Relaxed structures from a DFT study of Mo(CO)6 adsorbed on hydroxylated bixbyite In2O3(111), with 3.4 bridging OH per nm²

They can include metastable forms and reference structures, such as a clean host or a free molecule. Learned potentials proposed many of the starting structures, and made any amorphous part.

A slab (C6H12In48MoO84), relaxed in r2SCAN+rVV10 with the first 49 atoms held:
151
Lattice="14.3236 0 0 -7.1618 12.4046 0 0 0 32" pbc="T T F"
H 4.276 0.312 5.001
H 11.913 3.546 5
H 5.291 8.563 5
H 0.086 6.326 5.257
H -1.729 9.163 5.256
H 1.632 9.319 5.257
O 4.125 0.157 5.938
O 12.12 3.493 5.937
O 5.232 8.755 5.94
O -0.043 6.332 6.211
O 1.694 9.202 6.211
O -1.659 9.272 6.21
O 3.449 5.996 6.622
O -3.696 6.417 6.621
O 0.241 12.394 6.621
O 8.838 3.029 6.812
O 5.363 3.233 6.812
O 7.277 6.14 6.812
O 10.528 0.131 6.859
O 2.008 3.218 6.858
O 8.942 9.053 6.859
In -1.904 5.331 7.169
In 3.492 8.091 7.17
In -1.595 11.385 7.169
In 3.666 1.933 7.328
In 7.031 1.986 7.265
In 10.812 2.209 7.328
In 9.084 5.096 7.264
In 5.364 5.319 7.264
In 7 8.26 7.328
In -0.003 8.269 7.389
In 1.7 5.216 7.525
In -3.497 8.32 7.525
In 1.79 11.269 7.525
In 0.347 2.245 7.673
In -5.394 10.978 7.673
In 5.04 11.583 7.672
O 1.87 0.644 7.817
O 12.826 1.298 7.816
O 6.782 10.46 7.818
O -0.257 4.351 8.133
O 3.517 10.007 8.134
O -3.268 10.448 8.133
O 5.279 0.783 8.196
O 11.002 4.181 8.196
O 5.197 7.437 8.195
O -1.653 7.294 8.305
O 1.667 7.327 8.305
O -0.021 10.185 8.306
O 7.314 2.256 9.322
O 5.448 4.958 9.331
O 8.718 5.216 9.329
O 10.549 1.839 9.518
O 3.474 2.338 9.508
O 7.444 8.214 9.527
O 1.952 4.896 9.687
O -3.911 8.276 9.686
O 1.957 11.636 9.699
O 0.291 2.024 9.848
O -5.559 11.14 9.836
O 5.246 11.636 9.851
In 6.888 10.187 10.139
In 2.055 0.871 10.164
In 5.41 1.283 10.202
In 12.53 1.345 10.168
In 10.501 4.052 10.206
In 5.572 7.063 10.21
In 0.004 4.144 10.317
In -3.586 10.332 10.307
In 3.559 10.324 10.323
In 7.166 4.135 10.373
In 3.822 4.2 10.437
In 8.757 1.202 10.461
In 1.801 6.935 10.456
In 8.907 6.987 10.473
In -2.051 7.393 10.46
In 0.242 10.505 10.456
O -0.266 6.267 10.794
O 1.879 9.024 10.805
O -1.622 9.528 10.765
O -1.932 3.39 10.938
O -3.272 12.386 10.946
O 5.188 9.03 10.956
O 6.872 0.072 11.121
O 10.852 5.933 11.132
O 3.773 6.435 11.181
O 5.59 3.046 11.36
O 8.891 3.32 11.372
O 7.001 6.033 11.384
O 12.628 0.933 12.299
O 1.644 0.974 12.305
O 7.212 10.517 12.264
O 3.278 3.99 12.41
O 9.14 0.83 12.454
O 0.26 3.95 12.487
O 9.03 7.484 12.473
O -3.891 10.201 12.48
O 3.605 10.572 12.55
O 0.3 10.253 12.75
O 1.551 6.99 12.849
O -1.839 7.626 12.81
In -0.323 6.037 12.972
In 2.004 9.126 12.996
In -1.797 9.694 12.958
In -1.706 3.061 13.103
In 5.441 9.509 13.06
In -3.686 12.336 13.117
In -0.008 0.016 13.199
In 7.312 0.017 13.334
In 3.458 5.907 13.302
In 10.659 6.344 13.334
In 5.226 3.121 13.438
In 10.816 0.167 13.493
In 1.864 2.887 13.467
In 8.966 2.946 13.453
In 7.278 6.271 13.467
In 8.764 9.297 13.469
O -1.996 5.063 13.772
O 5.428 5.203 13.828
O -1.807 11.62 13.778
O 7.048 2.123 13.855
O 8.962 5.041 13.859
O 3.664 1.825 14.046
O 10.893 2.27 14.025
O 3.934 8.034 14.002
O 6.893 8.322 13.972
O 0.008 1.937 14.397
O -5.525 11.395 14.393
O 5.466 11.475 14.365
O 2.146 4.734 14.667
O -4.105 8.133 14.691
O 1.889 12.036 14.699
C 3.478 8.426 15.231
O 2.387 9.057 15.158
H 5.61 11.35 15.311
H -0.122 1.935 15.352
H 1.88 11.396 15.418
H -5.509 11.475 15.354
H 2.262 4.741 15.622
H -4.178 8.022 15.643
O 6.957 6.275 16.171
C 6.02 6.877 16.473
O 6.624 10.386 16.84
C 5.829 9.552 16.951
Mo 4.521 8.034 17.186
C 3.321 6.394 17.426
O 2.684 5.449 17.57
C 3.107 9.312 17.973
O 2.35 10.044 18.417
C 5.254 7.741 19.042
O 5.659 7.581 20.104

A slab (C6H12In48MoO84), relaxed in r2SCAN+rVV10 with the first 49 atoms held:
151
Lattice="14.3236 0 0 -7.1618 12.4046 0 0 0 32" pbc="T T F"
H 4.276 0.312 5.001
H 11.913 3.546 5
H 5.291 8.563 5
H 0.086 6.326 5.257
H -1.729 9.163 5.256
H 1.632 9.319 5.257
O 4.125 0.157 5.938
O 12.12 3.493 5.937
O 5.232 8.755 5.94
O -0.043 6.332 6.211
O 1.694 9.202 6.211
O -1.659 9.272 6.21
O 3.449 5.996 6.622
O -3.696 6.417 6.621
O 0.241 12.394 6.621
O 8.838 3.029 6.812
O 5.363 3.233 6.812
O 7.277 6.14 6.812
O 10.528 0.131 6.859
O 2.008 3.218 6.858
O 8.942 9.053 6.859
In -1.904 5.331 7.169
In 3.492 8.091 7.17
In -1.595 11.385 7.169
In 3.666 1.933 7.328
In 7.031 1.986 7.265
In 10.812 2.209 7.328
In 9.084 5.096 7.264
In 5.364 5.319 7.264
In 7 8.26 7.328
In -0.003 8.269 7.389
In 1.7 5.216 7.525
In -3.497 8.32 7.525
In 1.79 11.269 7.525
In 0.347 2.245 7.673
In -5.394 10.978 7.673
In 5.04 11.583 7.672
O 1.87 0.644 7.817
O 12.826 1.298 7.816
O 6.782 10.46 7.818
O -0.257 4.351 8.133
O 3.517 10.007 8.134
O -3.268 10.448 8.133
O 5.279 0.783 8.196
O 11.002 4.181 8.196
O 5.197 7.437 8.195
O -1.653 7.294 8.305
O 1.667 7.327 8.305
O -0.021 10.185 8.306
O 7.317 2.244 9.323
O 5.461 4.954 9.33
O 8.724 5.235 9.338
O 10.557 1.843 9.521
O 3.481 2.345 9.511
O 7.445 8.205 9.543
O 1.941 4.884 9.685
O -3.916 8.279 9.709
O 1.957 11.649 9.68
O 0.29 2.024 9.844
O -5.554 11.137 9.849
O 5.269 11.644 9.847
In 2.062 0.877 10.159
In 5.428 1.282 10.202
In 12.536 1.351 10.168
In 10.499 4.066 10.212
In 5.571 7.067 10.215
In 6.895 10.182 10.16
In 0.003 4.138 10.315
In -3.556 10.34 10.294
In 3.567 10.342 10.292
In 7.168 4.133 10.361
In 1.788 6.926 10.449
In 8.766 1.2 10.46
In 3.821 4.213 10.451
In 8.892 6.998 10.526
In -2.058 7.392 10.463
In 0.273 10.489 10.456
O -0.291 6.25 10.781
O 1.896 9.024 10.769
O -1.588 9.523 10.769
O 5.193 9.05 10.946
O -3.252 12.387 10.932
O -1.939 3.403 10.951
O 6.887 0.046 11.134
O 3.766 6.422 11.118
O 10.803 5.963 11.172
O 5.596 3.041 11.36
O 8.888 3.316 11.361
O 6.998 6.019 11.415
O 12.674 0.933 12.293
O 1.668 0.972 12.288
O 7.205 10.425 12.327
O 3.305 4.057 12.439
O 9.148 0.844 12.46
O 0.272 3.938 12.488
O -3.831 10.2 12.451
O 3.565 10.699 12.457
O 8.892 7.486 12.584
O 1.509 6.985 12.809
O -1.854 7.618 12.801
O 0.38 10.195 12.81
In 2.117 9.081 12.95
In -0.324 6.026 12.965
In -1.74 9.681 12.958
In -1.67 3.052 13.12
In 5.298 9.548 13.063
In -3.645 12.355 13.096
In -7.137 12.403 13.195
In 7.34 0.002 13.338
In 3.51 6.037 13.305
In 8.999 2.893 13.437
In 5.228 3.133 13.436
In -3.644 6.349 13.364
In 10.847 0.188 13.484
In 1.894 2.925 13.473
In 7.347 6.087 13.509
In 8.861 9.364 13.473
O 3.849 8.152 13.715
O 9.08 4.961 13.849
O -1.975 5.058 13.784
O 5.45 5.191 13.844
O -1.771 11.609 13.765
O 7.06 2.117 13.858
O 3.678 1.832 14.036
O 10.933 2.253 14.037
O 6.865 8.637 14.318
O 5.461 11.471 14.345
O 0.058 1.913 14.394
O -5.433 11.424 14.355
O 2.188 4.79 14.677
O -4.041 8.182 14.684
O 1.928 11.962 14.676
H 5.572 11.247 15.28
H -5.439 11.576 15.308
H -0.042 1.834 15.351
H 2.335 4.779 15.627
O 7.21 6.874 15.556
H -4.104 8.092 15.641
C 6.863 8.075 15.552
H 1.907 11.739 15.61
O 3.438 9.841 16.503
C 4.509 9.593 16.843
O -6.874 12.102 16.868
C 7.06 11.015 17.018
Mo 6.408 9.175 17.456
C 8.353 8.669 17.824
O 9.461 8.381 17.911
C 5.752 7.322 18.13
O 5.381 6.322 18.531
C 6.051 9.899 19.308
O 5.858 10.294 20.368

A slab (C6H12In48MoO84), relaxed in r2SCAN+rVV10 with the first 49 atoms held:
151
Lattice="14.3236 0 0 -7.1618 12.4046 0 0 0 32" pbc="T T F"
H 4.276 0.312 5.001
H 11.913 3.546 5
H 5.291 8.563 5
H 0.086 6.326 5.257
H -1.729 9.163 5.256
H 1.632 9.319 5.257
O 4.125 0.157 5.938
O 12.12 3.493 5.937
O 5.232 8.755 5.94
O -0.043 6.332 6.211
O 1.694 9.202 6.211
O -1.659 9.272 6.21
O 3.449 5.996 6.622
O -3.696 6.417 6.621
O 0.241 12.394 6.621
O 8.838 3.029 6.812
O 5.363 3.233 6.812
O 7.277 6.14 6.812
O 10.528 0.131 6.859
O 2.008 3.218 6.858
O 8.942 9.053 6.859
In -1.904 5.331 7.169
In 3.492 8.091 7.17
In -1.595 11.385 7.169
In 3.666 1.933 7.328
In 7.031 1.986 7.265
In 10.812 2.209 7.328
In 9.084 5.096 7.264
In 5.364 5.319 7.264
In 7 8.26 7.328
In -0.003 8.269 7.389
In 1.7 5.216 7.525
In -3.497 8.32 7.525
In 1.79 11.269 7.525
In 0.347 2.245 7.673
In -5.394 10.978 7.673
In 5.04 11.583 7.672
O 1.87 0.644 7.817
O 12.826 1.298 7.816
O 6.782 10.46 7.818
O -0.257 4.351 8.133
O 3.517 10.007 8.134
O -3.268 10.448 8.133
O 5.279 0.783 8.196
O 11.002 4.181 8.196
O 5.197 7.437 8.195
O -1.653 7.294 8.305
O 1.667 7.327 8.305
O -0.021 10.185 8.306
O 7.332 2.226 9.335
O 5.442 4.944 9.32
O 8.719 5.196 9.327
O 10.545 1.852 9.544
O 3.476 2.334 9.519
O 7.447 8.218 9.512
O 1.944 4.881 9.68
O -3.907 8.279 9.683
O 1.965 11.65 9.71
O 0.285 2.019 9.848
O -5.558 11.137 9.845
O 5.257 11.645 9.851
In 2.06 0.867 10.17
In 5.431 1.273 10.212
In 12.531 1.341 10.163
In 10.497 4.045 10.215
In 5.552 7.064 10.202
In 6.887 10.179 10.165
In 0.01 4.142 10.297
In -3.583 10.328 10.314
In 3.57 10.313 10.3
In 7.152 4.129 10.354
In 8.894 6.987 10.447
In -2.063 7.391 10.448
In 8.775 1.201 10.52
In 3.817 4.206 10.451
In 1.784 6.918 10.456
In 0.269 10.484 10.462
O -0.296 6.25 10.77
O 1.88 9.012 10.774
O -1.604 9.527 10.78
O -1.92 3.382 10.949
O 5.189 9.028 10.938
O -3.248 12.376 10.95
O 10.834 5.931 11.116
O 3.754 6.414 11.134
O 6.923 0.06 11.169
O 5.592 3.043 11.356
O 8.87 3.333 11.403
O 6.993 6.036 11.353
O 1.626 0.955 12.293
O 12.587 0.957 12.332
O 7.162 10.475 12.3
O 3.319 4.046 12.444
O 9.012 7.508 12.436
O 0.319 3.971 12.473
O -3.891 10.19 12.488
O 3.585 10.626 12.464
O 9.196 0.967 12.578
O 1.473 6.966 12.83
O -1.877 7.605 12.806
O 0.366 10.197 12.803
In -0.372 6.035 12.948
In 2.092 9.059 12.961
In -1.781 9.668 12.964
In -1.542 3.042 13.071
In 5.358 9.387 13.106
In -3.688 12.315 13.115
In 7.144 12.385 13.205
In 3.503 6.037 13.336
In 10.622 6.341 13.306
In 5.154 3.158 13.433
In 7.258 6.307 13.43
In 0.154 12.378 13.357
In 10.835 0.061 13.477
In 1.907 2.914 13.487
In 8.722 2.991 13.489
In 8.747 9.291 13.479
O -2.044 4.997 13.703
O 6.896 2.044 13.844
O 8.922 5.074 13.837
O 5.474 5.223 13.841
O 3.78 8.128 13.762
O -1.797 11.577 13.782
O 3.644 1.794 14.031
O 6.906 8.3 14.039
O 0.059 1.933 14.36
O 11.253 2.135 14.356
O -5.53 11.389 14.399
O 5.445 11.424 14.376
O 2.381 4.7 14.7
O -4.12 8.091 14.684
O 1.935 11.823 14.696
H -0.175 1.976 15.298
H 5.557 11.402 15.336
H -5.498 11.511 15.355
C 10.723 2.537 15.535
O 9.478 2.673 15.513
H 1.982 4.941 15.54
H -4.242 7.909 15.622
H 1.873 12.067 15.625
O -0.128 4.78 16.174
C -0.951 4.054 16.541
O 13.39 0.175 17.004
O 10.306 5.714 17.127
C 12.861 1.193 17.179
C 10.856 4.724 17.288
Mo 11.907 2.953 17.384
C 10.366 2.034 18.405
O 9.516 1.54 18.986
C -1.536 3.352 19.162
O -1.045 3.575 20.175

A slab (C6H12In48MoO84), relaxed in r2SCAN+rVV10 with the first 49 atoms held:
151
Lattice="14.3236 0 0 -7.1618 12.4046 0 0 0 32" pbc="T T F"
H 4.276 0.312 5.001
H 11.913 3.546 5
H 5.291 8.563 5
H 0.086 6.326 5.257
H -1.729 9.163 5.256
H 1.632 9.319 5.257
O 4.125 0.157 5.938
O 12.12 3.493 5.937
O 5.232 8.755 5.94
O -0.043 6.332 6.211
O 1.694 9.202 6.211
O -1.659 9.272 6.21
O 3.449 5.996 6.622
O -3.696 6.417 6.621
O 0.241 12.394 6.621
O 8.838 3.029 6.812
O 5.363 3.233 6.812
O 7.277 6.14 6.812
O 10.528 0.131 6.859
O 2.008 3.218 6.858
O 8.942 9.053 6.859
In -1.904 5.331 7.169
In 3.492 8.091 7.17
In -1.595 11.385 7.169
In 3.666 1.933 7.328
In 7.031 1.986 7.265
In 10.812 2.209 7.328
In 9.084 5.096 7.264
In 5.364 5.319 7.264
In 7 8.26 7.328
In -0.003 8.269 7.389
In 1.7 5.216 7.525
In -3.497 8.32 7.525
In 1.79 11.269 7.525
In 0.347 2.245 7.673
In -5.394 10.978 7.673
In 5.04 11.583 7.672
O 1.87 0.644 7.817
O 12.826 1.298 7.816
O 6.782 10.46 7.818
O -0.257 4.351 8.133
O 3.517 10.007 8.134
O -3.268 10.448 8.133
O 5.279 0.783 8.196
O 11.002 4.181 8.196
O 5.197 7.437 8.195
O -1.653 7.294 8.305
O 1.667 7.327 8.305
O -0.021 10.185 8.306
O 7.313 2.244 9.329
O 5.449 4.943 9.326
O 8.716 5.208 9.327
O 10.552 1.842 9.526
O 3.48 2.342 9.525
O 7.447 8.217 9.524
O 1.94 4.882 9.69
O -3.909 8.279 9.689
O 1.96 11.646 9.69
O 0.29 2.023 9.849
O -5.559 11.139 9.849
O 5.262 11.647 9.848
In 2.057 0.873 10.169
In 5.416 1.28 10.206
In 12.537 1.345 10.17
In 10.499 4.045 10.205
In 5.562 7.071 10.204
In 6.887 10.185 10.17
In -0.001 4.141 10.314
In -3.58 10.332 10.313
In 3.574 10.337 10.315
In 7.159 4.132 10.365
In 8.759 1.197 10.464
In 3.818 4.216 10.461
In 1.787 6.926 10.455
In 8.899 6.986 10.459
In -2.063 7.393 10.453
In 0.268 10.488 10.455
O -0.298 6.252 10.769
O 1.892 9.027 10.774
O -1.604 9.535 10.771
O 5.193 9.037 10.949
O -3.264 12.382 10.948
O -1.935 3.388 10.951
O 6.877 0.047 11.135
O 10.836 5.925 11.129
O 3.767 6.42 11.129
O 5.598 3.04 11.376
O 8.885 3.325 11.376
O 6.993 6.032 11.373
O 12.65 0.942 12.313
O 1.653 0.978 12.31
O 7.183 10.482 12.314
O 9.134 0.845 12.466
O 0.261 3.958 12.496
O 3.323 4.068 12.463
O 9.02 7.491 12.459
O -3.878 10.197 12.494
O 3.608 10.661 12.493
O 1.496 6.97 12.782
O -1.887 7.62 12.779
O 0.369 10.2 12.808
In -0.354 6.045 12.949
In 2.108 9.082 12.955
In -1.764 9.685 12.951
In -1.69 3.057 13.111
In 5.36 9.411 13.111
In -3.671 12.343 13.111
In 0.001 0 13.212
In 7.332 0.002 13.329
In 3.493 6.049 13.323
In 10.644 6.344 13.312
In 8.963 2.951 13.45
In 5.235 3.161 13.448
In 7.274 6.288 13.445
In 10.838 0.175 13.464
In 1.89 2.932 13.466
In 8.753 9.297 13.464
O -2.006 5.061 13.804
O 3.783 8.137 13.776
O -1.782 11.609 13.776
O 7.054 2.119 13.893
O 8.952 5.052 13.877
O 5.464 5.232 13.893
O 3.677 1.837 14.043
O 10.895 2.27 14.04
O 6.912 8.299 14.044
O 0.036 1.938 14.396
O -5.497 11.405 14.404
O 5.465 11.461 14.404
O 2.168 4.781 14.719
O -4.114 8.113 14.72
O 1.931 11.904 14.702
H -0.047 1.961 15.355
O -0.323 7.321 15.409
H 5.529 11.341 15.357
H -5.42 11.52 15.358
H 2.47 4.674 15.626
H -4.337 7.946 15.641
H 1.867 12.086 15.643
C -0.804 6.726 16.264
O 10.365 4.223 16.419
C 11.239 4.79 16.871
O 0.28 3.236 17.177
C -0.359 4.148 17.448
Mo -1.549 5.748 17.891
C -2.816 7.338 18.198
O -3.536 8.216 18.317
C -0.069 6.62 19.003
C -2.208 4.832 19.611
O 0.756 7.097 19.634
O 11.771 4.335 20.579
